Simulation summary

Ag2GeO4Pb (P-6m2) was studied in DFT (r2SCAN), where its mean electron effective mass equals 0.54 m_e.

Cd2Ge3O8 (C2/m) (+2.4% uniaxial strain along [100], other dimensions held) was studied in DFT (r2SCAN), where its mean electron effective mass equals 0.25 m_e.

Within DFT-PBEsol, K2BaCd2Te4 (C2/m) is found to have a mean electron effective mass of 0.20 m_e.

Pb5SrTe6 (C2/m) (-3% biaxial strain in the (001) plane) was studied in DFT (r2SCAN), where its mean electron effective mass equals 0.16 m_e.

F6GaK2Li (Fm-3m) (at 10 GPa) was studied in GLLB-SC, where its mean electron effective mass equals 0.86 m_e.

Within r²SCAN+D3(BJ), Ag2SnCl6 (R-3) (-1% biaxial strain in the (0001) plane) is found to have a mean electron effective mass of 0.61 m_e.

Within DFT-PBEsol, wurtzite BeO (P63mc) is found to have a mean electron effective mass of 0.59 m_e.

Within mBJ, germanium dioxide (Ama2) is found to have a mean electron effective mass of 0.66 m_e.

CaPb2S4Sr (P2/m) was studied in DFT-PBEsol, where its mean electron effective mass equals 0.26 m_e.

Within hybrid DFT (HSE06), Cd4GeO8Si (P2/m) (on the lattice of Cd4SnSiO8) is found to have a mean electron effective mass of 0.21 m_e.

wurtzite cadmium selenide (+6.75% shear strain between [0001] and [11-20]) was studied in hybrid DFT (HSE06), where its mean electron effective mass equals 0.11 m_e. When unstrained CdSe (wurtzite, P63mc) is measured, the electron mass is 0.13 m_e (300 K).

Within EV93, MgCdH4F8 (F222) is found to have a mean electron effective mass of 0.62 m_e.

Within r²SCAN+D3(BJ), C8H8N2Se2 (C2/c) (at 3 GPa) is found to have a mean electron effective mass of 0.90 m_e.

Bi4O9Sc2 (C2/m) was studied in EV93, where its mean electron effective mass equals 1.38 m_e.

ordered Sn1.5Si1.5N4 (R3) was studied in DFT-PBEsol, where its mean electron effective mass equals 0.23 m_e.

Within DFT (LDA), Ge2Hf2NiPt (R3m) is found to have a mean electron effective mass of 0.71 m_e.